Simulation summary

crystal	symmetry	system	method	remark	result
La<sub>2</sub>CF<sub>2</sub>(01-11) surface	P-3m1	top layer F, then La	DFT-r2SCAN	-	calculated surface band gap 1.04 eV
RuPS	P2<sub>1</sub>/c	N dopant on a S site (N<sub>S</sub>)	r2SCAN with HSE06 band edges	-	unpaired-spin count for q = +1 0.00; unpaired-spin count for q = 0 1; unpaired-spin count for q = -1 0.00
tetragonal SrSnO3	I4/mcm	neutral Sr vacancy, Sr-rich	DFT-r2SCAN	Another defect let the crystal relax to a form that is 4 meV per atom lower, so the crystal is unstable at 0 K	E<sub>f</sub> (unrelaxed) 11.04 eV; change in total magnetization 0.0 μ_B
PdTiTe<sub>4</sub>	P2/m	-	r2SCAN+rVV10	-	d<sub>interlayer</sub> (bulk) 6.06 angstrom; d<sub>min</sub> (interlayer, atom to atom) 3.57 angstrom
HP2-SiS2	P21/c	B on Si's site, site 4e at 0.06 0.14 0.34	DD-RSH-CAM	-	(−1/0) defect level above the top of the valence band 1.50 eV; (−1/0) defect level below the bottom of the conduction band 3.19 eV
CsNaTiO3	Cmcm	Ti on Na's site	r2SCAN with HSE06 band edges	-	photoluminescence linewidth at room temperature for recombination of a valence-band hole with the defect in charge state +2 0.74 eV
CdSnSbP	Cc	Sn-on-Cd antisite (Sn<sub>Cd</sub>)	DFT-HSE06	-	(+1/+2) defect level above the top of the valence band 0.57 eV; (+1/+2) defect level below the bottom of the conduction band 0.02 eV; (0/+1) defect level above the top of the valence band 0.59 eV; (0/+1) defect level below the bottom of the conduction band 0.00 eV
Sr<sub>4</sub>Cu<sub>2</sub>O<sub>7</sub>	P2<sub>1</sub>/c	F dopant on an O site (F<sub>O</sub>), 4e Wyckoff site, (x, y, z) = (0.31, 0.73, 0.19)	r2SCAN with HSE06 band edges	further charges may be stable	photoluminescence linewidth at room temperature for recombination of a valence-band hole with the defect in charge state 0 0.35 eV